Computed values

| Crystal | Symmetry | System | Method | Remark | V/N [Å^3/atom] |
|---|---|---|---|---|---|
| Ti6HfAl | P-3m1 | (2,2) superlattice | r²SCAN | - | 17.6 |
| ordered PbCd0.5Hg0.5S1.5Se0.5 | R3m | (2,2) superlattice | HSE | - | 24.1 |
| CdHgC2N4 | R-3m | 1 + 1 superlattice | HSE | - | 13.7 |
| ordered Mg0.75Zn0.25Se0.5S0.5 | Cmm2 | (1,1) superlattice | PET-MAD-S 1.6 (machine-learned potential) | - | 23.6 |
| Y2Pt2NiPdIn2 | P3m1 | (1,1) superlattice | MACE-MPA-0 (machine-learned potential) | - | 20.1 |
| FeReAu2Ga4 | P2/m | 2 + 2 superlattice | r²SCAN | doubtful | 15.8 |
| SnPbBi2O4Cl2 | Amm2 | - | r²SCAN | - | 19.3 |
| Y2FeAu | P4/mmm | - | GGA-PBEsol | - | 20.3 |